First-principles data

| formula | case | theory | remark | onset of the O K-edge absorption (where the cross-section reaches 0.25 Mb) [eV] | centroid of the O K-edge absorption (over 528 to 548 eV) [eV] | peak energy of the O K-edge absorption (1st of 2 peaks) [eV] | peak energy of the O K-edge absorption (2nd of 2 peaks) [eV] |
|---|---|---|---|---|---|---|---|
| amorphous InGaZnO4 | O atom (neighbours Ga at 1.85 Å (which has 4 O), Ga at 1.89 Å (4 O), In at 2.15 Å (6 O); 2.51 Å from the defect) at an O vacancy (charge +2; the missing O was bonded to 2 Ga and 1 Zn; nearest metals Zn at 1.6 Å, Ga at 2.3 Å, Ga at 2.3 Å, Ga at 2.6 Å and Ga at 3.2 Å), broadening width 1 eV, energies corrected to reproduce the experimental peak in ZnO | r2SCAN with a full core hole | such values missed their lab check; a learned potential made the glass | 532.40 | 538.53 | 534.3 | 539.9 |